DFT results

La$_{2}$Hf$_{2}$O$_{5}$Se$_{2}$ (101) [#139], 12.0 Å slab
functional: DFT-PBEsol
CBM depth below vacuum: 2.41 eV

Ta$_{2}$Si [#140], Ir substituting for Si (IrSi), site fraction 1/8
functional: DFT (LDA)
electronic density of states near the Fermi level (within about 0.4 eV): 0.601 states/eV per atom

MgYGaS$_{4}$ [#74]
functional: hybrid DFT (HSE06)
computed largest eigenvalue gap in the neighborhood of the Fermi level: 1.395 eV
computed energy gap between occupied and unoccupied states: 1.395 eV

Sc$_{2}$Ni$_{6}$Si, (0001) slab, about 11 Å thick, orientation given in the ordered crystal's axes, with platinum in place of the outermost nickel
functional: HISS
electronic density of states near the Fermi level (within about 0.2 eV): 0.339 states/eV per atom